DFT results

Within DFT (r2SCAN), monoclinic Al₈C₂S₇O (space group Cm, #8) (remark: doubtful: the cell and its end members may not have kept one structure) is found to have an Al₄CO₄–Al₄CS₄ mixing energy (Cmc21 endmembers as reference) of 79.90 meV atom⁻¹.